Calculated properties

We ran r2SCAN on the (100) surface of Sc5SiTe4 (I4/m) (ending in half a plane of ScTe over Te) and found that its WF is 3.36 eV. When Va_Ba in Ba2Hf3O8 (C2/m) (defect formation energy minimized over growth conditions) is calculated with r2SCAN with HSE06 band edges, the defect formation energy at the valence band maximum (q = +4) is 0.65 eV, the defect formation energy at the valence band maximum (q = +3) is 0.87 eV, the defect formation energy at the valence band maximum (q = +1) is 3.12 eV, the defect formation energy at the valence band maximum (q = 0) is 4.28 eV, the defect formation energy at the valence band maximum (q = -1) is 4.96 eV and the defect formation energy at the valence band maximum (q = -2) is 6.50 eV. When Mg_Tb in CsTbZnSe3 (Cmcm) is calculated with r2SCAN+rVV10 with HSE06 band edges (remark: further charges may be stable), the emission bandwidth at 300 K for electron capture by a center of charge 0 is 0.53 eV. We ran r2SCAN on the (11-21) facet of LaRu3Si2 (P6/mmm) (top layer Ru, then LaRu2Si2 and, on the other side, top layer LaRu2Si2, then Ru) and found that its mean surface energy γ is 1.76 J m⁻² and its mean surface stress (f_xx + f_yy)/2 (tension positive) is 1.7 N/m. We ran r2SCAN+rVV10 with HSE06 band edges on Br_O in WOBr4 (I4) and found that its PL FWHM (300 K, hole capture, initial charge 0) is 0.29 eV. We ran r2SCAN with HSE06 band edges on N_S in NaLaGa4S8 (Fddd) (Wyckoff site 32h, x = 0.0, y = 0.34, z = 0.5) and found that its (0/-) defect level above the top of the valence band is 1.03 eV and its (0/-) defect level below the bottom of the conduction band is 2.19 eV. When Zn_Mg in MgZnSe2 (R3m) (defect formation energy minimized over growth conditions) is calculated with r2SCAN+rVV10 with HSE06 band edges, the defect formation energy at the valence band maximum (q = 0) is -0.06 eV. When the (100) facet of Mg(OH)F (Pnma) (top layer F, then Mg, from the bulk band edges) is calculated with r2SCAN, the E_vac − E_CBM is 1.78 eV. When the (100) facet of Zn4B6O12Se (I-43m) (top layer half a plane of B, then 2 Zn, from the bulk band edges) is calculated with r2SCAN, the ionization energy is 7.76 eV. When H_i in takedaite (Ca3(BO3)2) (defect formation energy minimized over growth conditions) is calculated with r2SCAN with HSE06 band edges, the defect formation energy at the valence band maximum (q = +1) is -1.36 eV and the defect formation energy at the valence band maximum (q = -1) is 5.85 eV. We ran r2SCAN+rVV10 with HSE06 band edges on Va_O in TmOI (P4/nmm) (remark: further charges may be stable) and found that its number of unpaired electrons in the +2 charge state is 0.00, its number of unpaired electrons in the +1 charge state is 1 and its number of unpaired electrons in the 0 charge state is 0.00. When Cl_S in NdPS (Pnma) (4c (0.48, 0.25, 0.69)) is calculated with r2SCAN with HSE06 band edges (remark: 4f levels left out), the (+/0) defect level above the top of the valence band is 0.75 eV and the (+/0) defect level below the bottom of the conduction band is 0.02 eV. We ran HSE06 on Al_Si in wurtzite-derived ZnSiN2 (remark: further charges may be stable) and found that its (0/-) defect level above the top of the valence band is 0.47 eV and its (0/-) defect level below the bottom of the conduction band is 4.36 eV. When N on Se's site in SiSe2 (P21/c) (site 4e at 0.42 0.17 0.4, in the growth that favours it most) is calculated with r2SCAN+rVV10 with HSE06 band edges (remark: further charges may be stable), the defect formation energy E^f for a mid-gap Fermi level is 1.49 eV. We ran HSE06 on the (100) surface of Ti3SnO8 (P2) (ending in 2 O over 2 Ti, from the bulk band edges) and found that its ionization energy is 8.98 eV. When the (101) facet of CaNiP2O7 (P-1) (top layer 2 O, then Ni, from the bulk band edges) is calculated with r2SCAN+U, the ionization energy is 7.98 eV.